{"compound": "Sn2S3Se", "space_group": "P3m1", "system": "under biaxial strain of -1% in the (0001) plane", "method": "PBE+D3(BJ)", "strain normal to the (0001) plane [%]": 0.876}
{"compound": "ZnTiBi2", "space_group": "P3m1", "system": "+2.4% biaxial strain in the (0001) plane", "method": "PBE", "strain normal to the (0001) plane [%]": -4.546}